Formula & Case & Functional & Remark & Result \\
\hline
an antiparallel bilayer of HfSe2 in AbC CbA stacking & sites lettered from the bottom, anions in capitals & optB86b-vdW & not checked against measurements; sensitive to the choice of valence shells & energy referenced to the AbC AcB stacking order 68.30 meV per unit cell; spacing of the atomic planes bounding the van der Waals gap 3.623 Å \\
antiparallel bilayer of HfSe2 on ZrSe2 with its upper layer shifted 5/12 of the cell's long diagonal from AbC CbA stacking & sites lettered from the bottom, anions in capitals, strained to a common lattice, AbC AcB is at 1/3 & r2SCAN+rVV10 & not checked against measurements & energy referenced to the AbC AcB stacking order 7.74 meV per unit cell; spacing of the atomic planes bounding the van der Waals gap 3.224 Å; dipole potential step (upper vacuum relative to lower vacuum) 70.9 mV \\
an antiparallel bilayer of SnSe2 in AbC CbA stacking & at -2% biaxial strain, sites lettered from the bottom, anions in capitals & LDA & not checked against measurements & energy referenced to the AbC AcB stacking order 97.76 meV per unit cell; spacing of the atomic planes bounding the van der Waals gap 3.732 Å \\
antiparallel-stacked bilayer HfS$_{2}$ (AbC CbA) & biaxial strain of +2%, stacking sequence read from the bottom up, capital letters denote anions & optB86b-vdW & not checked against measurements; sensitive to the choice of valence shells & energy referenced to the AbC AcB stacking order 61.69 meV per unit cell; spacing of the atomic planes bounding the van der Waals gap 3.516 Å \\
stack of two oppositely oriented PtS$_{2}$ monolayers halfway between the AbC AcB and AbC BaC arrangements & biaxial strain of +2%, stacking sequence read from the bottom up, capital letters denote anions & HSE06-D3(BJ) on r2SCAN+rVV10 geometries & not checked against measurements; sensitive to the layer spacing, which this method didn't relax & energy referenced to the AbC AcB stacking order 38.64 meV per unit cell \\
antiparallel-stacked bilayer SnS$_{2}$ (AbC CbA) & biaxial strain of -2%, stacking sequence read from the bottom up, capital letters denote anions & HSE06-D3(BJ) on r2SCAN+rVV10 geometries & not checked against measurements; sensitive to the layer spacing, which this method didn't relax & energy referenced to the AbC AcB stacking order 102.54 meV per unit cell \\
antiparallel bilayer of PtSe2 on SnS2 in AbC CbA stacking & site order bottom to top, uppercase = anion, coherently strained layers & LDA & not checked against measurements; rough, as the gap is nearly or fully closed & energy referenced to the AbC AcB stacking order 88.26 meV per unit cell; spacing of the atomic planes bounding the van der Waals gap 3.604 Å; dipole potential step (upper vacuum relative to lower vacuum) -25.4 mV \\
an antiparallel bilayer of ZrSe2 with its upper layer shifted 1/6 of the cell's long diagonal from AbC CbA stacking & at -2% biaxial strain, sites lettered from the bottom, anions in capitals, AbC AcB is at 1/3 & r2SCAN+rVV10 & not checked against measurements & energy referenced to the AbC AcB stacking order 40.91 meV per unit cell; spacing of the atomic planes bounding the van der Waals gap 3.444 Å; dipole potential step (upper vacuum relative to lower vacuum) 17.1 mV \\